DFT results

We ran optB88-vdW//rev-vdW-DF2 on Mo(C6H6)2* → Mo(C6H6)* + C6H6* on NH/Mo(110) (NH precoverage = 4.6 nm⁻²) (surface cell area 1.75 nm²) (remark: the same calculation in rev-vdW-DF2 missed its lab check on clean surfaces' barriers; the clean surface's value is doubtful; the saddle is mainly another motion than the bond's breaking; it binds differently on the clean surface) and found that its energy of the transition state less that on the clean surface, both relative to the gas is 1.59 eV.
We ran optB88-vdW//rev-vdW-DF2 on the reaction Ru(chd)(CO)3* → Ru(cyclo[CH2CHCHCHCHCH])(CO)3* + H* on Ru(0001) precovered with 10.1 O per nm² (1.59 nm² cell, chd: 1,3-cyclohexadiene) (remark: the same calculation in rev-vdW-DF2 missed its lab check on clean surfaces' barriers; the clean surface's cell may differ in width; it binds differently on the clean surface) and found that its energy of the transition state less that on the clean surface, both relative to the gas is 2.40 eV.
We ran rev-vdW-DF2 on H2* dissociation to 2 H* on the Ir(111) surface covered with 1.2 EtCp per nm² (surface cell area 1.61 nm²) (remark: this method missed its lab check on clean surfaces' barriers; the saddle is mainly another motion than the bond's breaking; the clean surface's cell may differ in width; the clean surface's value is doubtful) and found that its energy of the transition state less that on the clean surface, both relative to the gas is 0.04 eV.